oxygen vacancy (V_O) in low-density amorphous InGaZnO4 (ρ = 4.75 g/cm³), 168-atom sample no. 6 by r²SCAN (remark: a learned potential made the glass; not checked against measurements) → migration energy for long-range transport measured from the global-minimum site, charge state +2 1.66 eV
an isolated pair of neutral Ni and Os atoms, lowest electronic state found, spin-unrestricted by scalar-relativistic PBE0 (remark: unlike r2SCAN's) → number of spin-up minus spin-down electrons with the atoms 0.5 Å apart 0.00, number of spin-up minus spin-down electrons with the atoms 1.5 Å apart 2
the gas-phase dissociative electron attachment e⁻ + Ta(OMe)3 → Ta(OMe)2⁻ + OCH3 by ωB97M-V//ωB97X-D3(BJ) (remark: not checked against measurements; a ground state's spin is unsure) → thermodynamic threshold (T = 0 K) 4.40 eV
free-standing rock-salt (Fm-3m) AlN(100) slab with 8 cation layers, bare by one-shot HSE06 on r²SCAN+rVV10 orbitals and geometries (remark: this method missed its lab check; the k-mesh can miss a band edge) → IE from the bulk valence band edge (two-face mean) 5.39 eV
β-trisilicon tetranitride (space group #176), Y(Si) defect, charge 0, spin 1/2, about Cs symmetry, nucleus: Si with 4 N at 1.65 to 1.78 Å, 3.72 Å from the atom with the most spin, mean of 2 alike by HSE06 (remark: the isotropic part lacks core polarization) → ²⁹Si HFC Axx (principal value of smallest magnitude) 3.22 MHz, intermediate-magnitude principal value of the ²⁹Si hyperfine tensor 3.61 MHz, ²⁹Si A-tensor eigenvalue of greatest magnitude 3.99 MHz
sinoite (disilicon dinitride oxide), (C(N) + v(N)) complex, charge -1, spin 1/2, about C1 symmetry, nucleus: O with 2 Si at 1.62 to 1.64 Å, 1.64 Å from the atom with the most spin by HSE06 → isotropic ¹⁷O HFCC -32.0 MHz, A_dip(¹⁷O) (A∥ = A_iso + 2A_dip) -6.61 MHz, ¹⁷O quadrupole coupling constant -5.31 MHz, EFG asymmetry parameter η 0.21, N↑ − N↓ in the atom's Voronoi cell 0.041 electrons, s-orbital spin population in the atom's PAW sphere 0.004 electrons
free-standing 2H-WTe2 monolayer with an Te interstitial inside the layer by HSE06 (remark: the same atoms are lower as another defect; not checked against measurements) → E_f(q = 0), referenced to bulk Te 3.56 eV, neutral-state formation energy at the W-rich chemical potential limit 3.75 eV, neutral-state formation energy at the Te-rich chemical potential limit 3.56 eV
two-HF pathway for Si–O cleavage in the SiF3-OSiH3 model of SiO2 in aqueous solution, 3 further explicit waters, etchant at 1 mol/L, its parts already together, associative path by ωB97M-V/SMD//B3LYP-D4 (remark: this method missed its lab check) → Gibbs free energy barrier at 25 °C (largest rise from the reactants or any preceding minimum) 28.5 kJ mol⁻¹, log10 of the per-bond transition state theory rate in s⁻¹ at 25 °C with 1 M preformed etchant complex 7.8
an isolated pair of neutral Be and Cr atoms, lowest electronic state found, relative to the separate atoms by scalar-relativistic PBE0 (remark: not checked against measurements) → pair interaction energy at an interatomic distance of 0.7 Å 84.27 eV, pair interaction energy at an interatomic distance of 0.8 Å 49.57 eV, pair interaction energy at an interatomic distance of 0.9 Å 29.89 eV, pair interaction energy at an interatomic distance of 1 Å 19.01 eV, pair interaction energy at an interatomic distance of 1.1 Å 13.05 eV, pair interaction energy at an interatomic distance of 1.2 Å 9.223 eV
gas-phase reaction Al(allyl)3 → Al(allyl)2 + allyl by ωB97M-V//PBE0-D3(BJ) (remark: not checked against measurements) → reaction enthalpy for bond cleavage at 298 K 276.1 kJ mol⁻¹, ΔG (298 K, 1 bar) 223 kJ mol⁻¹, ΔG (500 K, 1 bar) 185 kJ mol⁻¹, ΔG (700 K, 1 bar) 147 kJ mol⁻¹
(Mg, Ta)-codoped w-AlN with Mg on 16.7% and Ta on 8.33% of cation sites, (0001) film at -1% biaxial strain, one quasi-random Al36Mg8Ta4N48 cell by r²SCAN+rVV10 (remark: this method missed its lab check) → ordinary component of the high-frequency dielectric tensor, E ⊥ c 4.55, ion-clamped dielectric constant parallel to c 4.81
atomic Ru adsorbed on Ru(0001) precovered with 9.8 O per nm², 1.02 nm² cell by RPBE//rev-vdW-DF2 (remark: the same calculation in rev-vdW-DF2 missed its lab check on clean surfaces; the layer rearranges into a higher form than its reference, and a lower one may exist) → ΔEf (reference: Ru(s)) 2.02 eV, adsorption energy difference from the bare surface (positive if weaker) 0.79 eV
gas-phase reaction Ga(iPr)3 + HF → Ga(iPr)2F + C3H8 by PBE0-D3(BJ) (remark: not checked against measurements; the barrier from the reactants' complex may be much higher) → enthalpy of activation at 298 K (one step, relative to separated reactants) 3.8 kJ mol⁻¹, entropy of activation at 298 K and 1 bar (elementary step, from separated reactants) -140 J/(mol K)
m-hafnium(IV) oxide, C(i) defect, net spin 1 μB at charge +1 and 0 μB at charge 0 by HSE06 → configuration-coordinate difference ΔQ between the q = +1 and q = 0 equilibrium geometries 2.56 amu^½ Å, maximum atomic displacement between charge states +1 and 0 0.26 Å
one Sn atom on suspended single-layer h-BN with a 21.8° tilt GB made of 5-7 rings, N-N bonded, where it lands from below by r²SCAN+rVV10 (remark: this method missed its lab check) → z coordinate relative to the sheet's mid-plane -2.11 Å
a-SiO2 carrying 1.4 free OH nm⁻², reaction Si* + Hacnac(g) → Si(acnac)* + H* (on O) (acnac = 4-iminopent-2-en-2-olate) at a top Si atom (originally bonded to 4 O), 1.45 nm² cell by HSE06-D3(BJ)//r²SCAN+rVV10 (remark: not checked against measurements; a state may be metastable; one patch of a glass that a learned potential made; the site is in a strained three-membered ring; the surface is metastable, as it has a lower form) → ligand uptake energy (negative = exothermic) -2.06 eV